{"compound": "Ni/Si-terminated NiSi(111) with one Si atom in the outermost plane replaced by B", "system": "indexed with b < a < c", "method": "RPBE on rescaled rev-vdW-DF2 geometries", "remark": "the same calculation in rev-vdW-DF2 missed its lab check on pure metals", "substitution energy (B taken from gaseous BH3 minus 3/2 H2, Si returned to solid Si) [eV]": -0.04, "segregation energy (from the like site 4.9 Å deep, negative if this site is favored) [eV]": -0.55}
{"compound": "F-substituted C54-TiSi₂(111) (Si-terminated, one Si → F, site depth 3.1 Å)", "system": "indexed with a < b < c", "method": "rev-vdW-DF2", "remark": "this method missed its lab check on pure metals; the clean surface is partly reconstructed", "substitution energy (F taken from gaseous HF minus ½ H2, Si returned to solid Si) [eV]": 1.46, "segregation energy (from the like site 4.4 Å deep, negative if this site is favored) [eV]": -0.43}
{"compound": "Br-substituted Nb(110) (one host atom replaced in the top layer)", "system": "Br displaced from the lattice site after relaxation", "method": "rev-vdW-DF2", "remark": "this method missed its lab check on pure metals; metastable, as the impurity lies lower away from the site", "substitution energy (Br taken from gaseous HBr minus ½ H2, Nb returned to solid Nb) [eV]": -1.53, "segregation energy (from the like site 4.6 Å deep, negative if this site is favored) [eV]": -2.94}
{"compound": "Al/Ni-terminated NiAl(110) with one Ni atom 0.2 Å below the surface replaced by In", "system": "In displaced from the lattice site after relaxation", "method": "RPBE on rescaled rev-vdW-DF2 geometries", "remark": "the same calculation in rev-vdW-DF2 missed its lab check on pure metals", "substitution energy (In taken from gaseous InH3 minus 3/2 H2, Ni returned to ferromagnetic solid Ni) [eV]": -1.38, "segregation energy (from the like site 4.2 Å deep, negative if this site is favored) [eV]": -2.87}